DFT results

formula	case	experiment	method	theoretical bandgap [eV]
infinite-layer CaCuO2	uniaxially strained by +2% along [100]	unstrained CaCuO2 (P4/mmm): band gap 1.5 eV	HSE	0.0